- ScAgZn2 in F-43m: HSE03 density of states within about 0.2 eV of the Fermi level 0.347 states/eV per atom, mean Fermi velocity 6.845 10⁵ m/s
- NiAu, (001) film, about 14 Å thick: optB86b-vdW density of states within about 0.2 eV of the Fermi level 1.079 states/eV per atom, spin polarisation near the Fermi level -60.64 %, largest spin moment on one atom 0.487 μB
- Ca4PdIn in C2/c, (110) surface, 14.5 Å film: DFT-r2SCAN density of states within about 0.2 eV of the Fermi level 0.607 states/eV per atom
- Co2NiAl4 in R3m: DFT-r2SCAN density of states within about 0.2 eV of the Fermi level 0.459 states/eV per atom, spin polarisation near the Fermi level -24.91 %, largest spin moment on one atom 1.403 μB
- CuZn2Al in Pmmn: HISS density of states within about 0.2 eV of the Fermi level 0.154 states/eV per atom
- rutile vanadium dioxide in P4_2/mnm, (110) surface plane, film 6.4 angstroms in thickness: PBEsol+SOC density of states within about 0.2 eV of the Fermi level 0.387 states/eV per atom, largest spin moment on one atom 1.079 μB, largest orbital moment on one atom, in size 0.021 μB
- U2Pd2In in P4/mbm, (100) surface, 3.7 Å film: SOGGA density of states within about 0.2 eV of the Fermi level 2.662 states/eV per atom, spin polarisation near the Fermi level 43.03 %, largest spin moment on one atom 2.285 μB
- kotulskite (palladium monotelluride) in P6_3/mmc, (10-10) surface plane, film 14.4 angstroms in thickness: DFT-PBEsol density of states within about 0.2 eV of the Fermi level 0.477 states/eV per atom
- Pd2TeSe6 in P-31m, (0001) surface plane, film 9.7 angstroms in thickness: DFT-r2SCAN density of states within about 0.2 eV of the Fermi level 0.282 states/eV per atom
- Y4CuIn in P2_1/m, (010) surface plane, film 7.0 angstroms in thickness: DFT (LDA) density of states within about 0.2 eV of the Fermi level 1.295 states/eV per atom
- SrNiAl2 in Cmcm, (110) surface plane, film 7.7 angstroms in thickness: DFT-HSE06 density of states within about 0.2 eV of the Fermi level 0.389 states/eV per atom
- TaCo in P63/mmc, (10-10) surface, 12.9 Å film: DFT-HSE06 density of states within about 0.2 eV of the Fermi level 0.767 states/eV per atom
- Pd8AuSn2 in Immm, (001) surface plane, film 12.0 angstroms in thickness: DFT-r2SCAN density of states within about 0.2 eV of the Fermi level 0.441 states/eV per atom
- SrCaRhGa in R3m: DFT-r2SCAN density of states within about 0.2 eV of the Fermi level 0.687 states/eV per atom
- CaPd2Sb in Pnma, (100) surface plane, film 11.3 angstroms in thickness: DFT-PBEsol density of states within about 0.2 eV of the Fermi level 0.562 states/eV per atom
- ZrPtZnIn in F-43m, (110) surface, 4.6 Å film: DFT-PBEsol density of states within about 0.2 eV of the Fermi level 0.966 states/eV per atom
- BaPt4In6 in I-42m, (001) surface plane, film 14.9 angstroms in thickness: r2SCAN+SOC density of states within about 0.2 eV of the Fermi level 0.471 states/eV per atom
- W2MoGe2Si4 in I4mm: DFT-HSE06 density of states within about 0.2 eV of the Fermi level 0.058 states/eV per atom
- NaLi2CrO4 in I-42m, (100) surface plane, film 12.5 angstroms in thickness: DFT-PBEsol density of states within about 0.2 eV of the Fermi level 0.469 states/eV per atom, spin polarisation near the Fermi level 99.99 %, largest spin moment on one atom 0.927 μB
- Sc4PtAu2Zn in R-3m, (11-20) surface plane, film 4.7 angstroms in thickness: r2SCAN+SOC density of states within about 0.2 eV of the Fermi level 0.858 states/eV per atom
- CoNiCuAl in F-43m: DFT-PBEsol density of states within about 0.2 eV of the Fermi level 0.775 states/eV per atom, mean Fermi velocity 2.503 10⁵ m/s
- MnPtCuAl in F-43m, (110) surface plane, film 6.4 angstroms in thickness: DFT-HSE06 density of states within about 0.2 eV of the Fermi level 0.278 states/eV per atom, spin polarisation near the Fermi level -12.64 %, largest spin moment on one atom 4.416 μB
- Ta3WMo2 in P4/mmm, (110) surface plane, film 9.0 angstroms in thickness: GAM density of states within about 0.2 eV of the Fermi level 0.862 states/eV per atom
- Sr3Al2Ge2, slab cut parallel to the (010) plane, ~7 Å thick: SOGGA density of states within about 0.2 eV of the Fermi level 0.621 states/eV per atom